{"formula": "XeF2 on mixed F/NH-terminated β-Si3N4(0001), 6.0 F and 6.0 NH per nm²", "case": "coverage 0.67 × 10¹⁴ cm⁻², molecular state", "xc": "r2SCAN+rVV10", "remark": "at best metastable, as a reacted form is lower in r2SCAN+rVV10", "net Bader charge on the adsorbate [e]": 0.01, "vacuum level shift on adsorption [eV]": -0.11}
{"formula": "interstitial B in a stack of a-Al2O3 between Mo(110) electrodes, O-enriched by 6.2 per nm²", "case": "N = 8.9×10¹³ cm⁻², 1.2 Å from the electrode's outermost plane at interface 1", "xc": "r2SCAN meta-GGA", "remark": "one site in one model", "number of Bader electrons that the electrode gains from the defect": 0.26, "length of the B atom's shortest bond, to O [Å]": 1.37, "Bader charge of the B atom [e]": 0.36}
{"formula": "Ir(111), with a quarter layer of O in fcc hollows (2×2)", "case": "surface Ir atom (bonded to 9 Ir, and to P of the adsorbate; 1.1 Å below the adsorbate-free surface's top heavy atom) beside reacted PCl3 (split into Cl2P (on Ir and O) and Cl (on Ir)), coverage 0.98 per nm²", "xc": "PBEsol ΔSCF on r2SCAN+rVV10 geometries", "remark": "its lab check passed, but had no case like this; other products may be lower", "core-level Ir 4f7/2 binding energy (from the Fermi level, calibrated to one measured line) [eV]": 60.68, "core-level Ir 4f7/2 binding-energy shift (relative to the substrate's own line) [eV]": -0.13}
{"formula": "amorphous In-Zn mixed oxide with a molar In-to-Zn ratio of 1:3", "case": "O atom (bonded to 1 In and 3 Zn; 3.08 Å from the defect) at an O vacancy holding two H (charge +2; as one H on metal and a hydroxyl; the missing O was bonded to 1 In and 3 Zn; nearest metals Zn at 1.9 Å, Zn at 1.9 Å, In at 2.4 Å, Zn at 2.5 Å and Zn at 3.0 Å)", "xc": "LAK on r2SCAN geometries", "remark": "such values missed their lab check; a learned potential made the glass", "quadrupole coupling C_Q of ¹⁷O [MHz]": 1.19}
{"formula": "α-cristobalite SiO2(101) with a single-silanol density of 4.9 nm⁻²", "case": "gain peak (mostly the O-H stretch of hydrogen-bonded OH bonded to Si) in the infrared difference spectrum (after less before, reacting groups only, field normal to the surface, 20 cm-1 line width) of the step Hf-O-H* + HfCl4 → Hf-O-HfCl3* + HCl (earlier: HfCl4 binds at O-H and loses Cl as HCl, then H2O replaces the grafted group's Cl with OH, releasing HCl (three times)), slab model with a cell area of 1.6 nm²", "xc": "r2SCAN+rVV10", "remark": "not checked against measurements; the product may have lower forms", "infrared intensity gained (per cell, as that of one line of the same height) [km/mol]": 130}
{"formula": "amorphous Ga-Zn mixed oxide with a molar Ga-to-Zn ratio of 2:1", "case": "O atom (bonded to 3 Ga; 3.28 Å from the defect) at an O vacancy holding one H (charge -1; as H on metal; the missing O was bonded to 3 Ga; nearest metals Ga at 1.9 Å, Ga at 1.9 Å, Ga at 2.3 Å, Zn at 3.2 Å and Ga at 3.3 Å)", "xc": "r2SCAN meta-GGA", "remark": "not checked against measurements; a learned potential made the glass; metals trap two of the electrons, and in HSE06 such forms are almost never as stable as charge +1; without the cell's charged background, about 0.2 eV higher per unit of positive charge; with the core hole its sign may differ", "initial-state O 1s binding-energy shift (relative to its element's mean in the defect-free film) [eV]": 0.08, "initial-state O 1s binding-energy shift (relative to the same atom without the defect) [eV]": 0.31}
{"formula": "BiMe3 adsorbed on hydroxylated α-Al2O3(0001), with 15.3 bridging OH per nm²", "case": "coverage 0.73 × 10¹⁴ cm⁻², molecular state", "xc": "RPBE-D3//r2SCAN+rVV10", "remark": "not checked against measurements", "adsorption energy (negative if bound) [eV]": -0.59}
{"formula": "gas-phase reaction Ru(MeCp)(dmpd) + H2 → Ru(dmpd)H + MeCpH", "case": "dmpd: 2,4-dimethylpentadienyl", "xc": "transition-state theory on ωB97M-V//PBE0-D3(BJ)", "remark": "not checked against measurements; the saddle lies below the separated products; oxidative addition wasn't searched", "log10 of the rate per molecule in s⁻¹ under 100 Pa of the co-reactant (200 °C)": -21.9, "log10 of the rate per molecule in s⁻¹ under 100 Pa of the co-reactant (300 °C)": -16.3, "log10 of the rate per molecule in s⁻¹ under 100 Pa of the co-reactant (400 °C)": -12.3}
{"formula": "Si0.5Ge0.5(100)-(2×1), with one H on each dimer atom", "case": "C atom (bonded to 3 H and N; one of 2 alike) of intact adsorbed 1,3-dimethylimidazol-2-ylidene, coverage 0.82 per nm²", "xc": "HSE06 ΔSCF on r2SCAN+rVV10 geometries", "remark": "not checked against measurements; one random arrangement of the alloy; at best metastable, as a reacted form is lower; a bond of the surface opens", "core-level C 1s binding-energy shift (relative to C bonded to 3 H and N in gaseous IMe) [eV]": -0.07}
{"formula": "gaseous CoS⁺", "case": "quintet, cation of: cobalt monosulfide", "xc": "PBE0-D3(BJ)//ωB97X-D3(BJ)", "remark": "the triplet is spin-contaminated, so the true gap may differ much", "electronic energy of the triplet relative to the quintet [eV]": 0.37}
{"formula": "diffusive transport of fluorine along the Σ5[001](310) symmetric tilt GB in molybdenum (bcc)", "xc": "DFT (PBEsol)", "remark": "the same calculation in r2SCAN missed its lab check", "segregation energy from its most stable site in bulk Mo (negative if bound) [eV]": -2.30}
{"formula": "one Ti atom on free-standing pristine monolayer 1H-MoS2, at 6% biaxial tension", "case": "at the site of strongest binding", "xc": "r2SCAN+rVV10", "distance from the sheet's mid-plane [Å]": 0.00, "Bader charge of Ti [e]": 1.52, "Hirshfeld moment of Ti [μB]": 0.10, "net spin moment [μB]": 0, "shortest Ti-S distance [Å]": 2.39, "shortest Ti-Mo distance [Å]": 2.55}
{"formula": "gas-phase abstraction Ir(MeCp)(chd) + NH2 → Ir(cyclo[CH2CHCHCHCHCH])(MeCp) + NH3", "case": "chd: 1,3-cyclohexadiene", "xc": "ωB97X-D3(BJ)", "activation entropy at 298 K and 1 bar (from separated reactants, doublet path) [J/(mol K)]": -150.2, "zero-point contribution to the activation enthalpy (from separated reactants, doublet path) [kJ/mol]": -1.7}
{"formula": "MgF2 (bulk)", "sg": "P42/mnm", "case": "etch reaction MgF2(s) + 2 HBr(g) → MgBr2(g) + 2 HF(g)", "xc": "HSE06-D3(BJ)//r2SCAN+rVV10", "remark": "only r2SCAN+rVV10 has a lab check's verdict", "overall reaction energy per atom removed [eV]": 3.49}
{"formula": "amorphous InGaZnO4 of low density (5.24 g/cm³)", "case": "H atom (neighbours Ga at 1.59 Å (which has 3 O), Zn at 1.89 Å (3 O); nearest O at 2.68 and 2.70 Å) at an O vacancy holding two H (charge 0; as two H on metals; the missing O was bonded to 2 Ga and 2 Zn; nearest metals Ga at 1.8 Å, Zn at 2.1 Å, Ga at 2.7 Å, Zn at 2.7 Å and Zn at 3.6 Å)", "xc": "r2SCAN meta-GGA", "remark": "such values missed their lab check, which had only other elements; a learned potential made the glass; includes a lasting rearrangement of the glass", "quadrupole coupling C_Q of ²H [MHz]": 0.072, "field-gradient asymmetry η": 0.25}
{"formula": "interstitial H in amorphous In-Zn-O with an In/Zn atomic ratio of 1/5", "case": "averaged across sites", "xc": "HSE06 (relaxed in HSE06)", "remark": "a learned potential made the glass; not checked against measurements; the RPA puts such levels lower in energy; some of its traps are shallow in r2SCAN, and may ionise in a larger cell", "transition level below conduction band (+1/-1) [eV]": -0.82, "transition level below conduction band (+1/-1, after any downhill hop at each charge) [eV]": -0.82}